strained cells' stresses (r2SCAN) gives indium tungsten oxide (In6WO12) (R-3) a longitudinal elastic constant supplied to AMSET of 267 GPa. strained cells' stresses (r2SCAN+rVV10) gives strontium gold antimonide (Sr2AuSb) (Fm-3m) a longitudinal elastic constant supplied to AMSET of 77 GPa. strained cells' stresses (r2SCAN+rVV10) gives LaCuTeS (P21/c) a longitudinal elastic constant supplied to AMSET of 119 GPa. strained cells' stresses (r2SCAN) predicts that silver indium aluminum selenide (Ag2InAlSe4) (I-4) has a longitudinal elastic constant supplied to AMSET of 75 GPa.